Calculated properties

Calculations on an O atom (in CH3O; bonded to C, and to Ga of the surface; accepting an H bond from O) of reacted MeOH (split into CH3O (on Ga) and H (on O)) on amorphous InGaZnO4 with 6.9 OH per nm² (coverage 0.86 per nm²) with PBEsol ΔSCF on r²SCAN+rVV10 geometries (remark: not checked against measurements; one small patch, and a learned potential made the glass; the surface is metastable, as it has a lower form; other products may be lower) yield an O 1s core-electron binding energy shift (ΔCEBE) relative to O bonded to H and C in an isolated methanol molecule of -3.09 eV.